Calculated properties

- Mn2GeI6 in P-31m, neutral manganese vacancy, 27-site supercell: HSE06 hybrid DFT (remark: not the ground state) calculated largest eigenvalue gap in the neighborhood of the Fermi level 2.709 eV, calculated energy of the lowest unoccupied state relative to the highest occupied state 0.000 eV, total magnetic moment per cell 23 μ_B, largest on-site spin moment 4.531 μ_B
- Bi3AsS3 in P21/m, tin incorporated on the arsenic sublattice, 1/4 substitution: HSE06 hybrid DFT calculated largest eigenvalue gap in the neighborhood of the Fermi level 0.610 eV, calculated energy of the lowest unoccupied state relative to the highest occupied state 0.000 eV
- Sr3CaHf4O12 in Pm, sulfur incorporated on the oxygen sublattice (site 2 of 8), 1/24 substitution: HSE06 hybrid DFT calculated largest eigenvalue gap in the neighborhood of the Fermi level 5.251 eV, calculated energy of the lowest unoccupied state relative to the highest occupied state 5.251 eV
- Ruddlesden-Popper Ba2ZrO4 in I4/mmm, calcium incorporated on the barium sublattice, 1/10 substitution: RS-DDH calculated largest eigenvalue gap in the neighborhood of the Fermi level 5.342 eV, calculated energy of the lowest unoccupied state relative to the highest occupied state 5.342 eV
- ZnSiO3 ilmenite: RS-DDH calculated largest eigenvalue gap in the neighborhood of the Fermi level 6.992 eV, calculated energy of the lowest unoccupied state relative to the highest occupied state 6.992 eV
- β′-MoO3: MVS calculated largest eigenvalue gap in the neighborhood of the Fermi level 2.048 eV, calculated energy of the lowest unoccupied state relative to the highest occupied state 2.048 eV [lab value: MoO3 (α): band gap 3.0 eV (approximate, reported values vary from 2.7 to 3.2 eV)]
- Sn2GeS2Se4 in P3m1: HSE06+D3(BJ) calculated largest eigenvalue gap in the neighborhood of the Fermi level 0.622 eV, calculated energy of the lowest unoccupied state relative to the highest occupied state 0.622 eV
- KMo2O2Cl7 in C2/c: HSE06 hybrid DFT calculated largest eigenvalue gap in the neighborhood of the Fermi level 2.701 eV, calculated energy of the lowest unoccupied state relative to the highest occupied state 2.701 eV, largest on-site spin moment 0.465 μ_B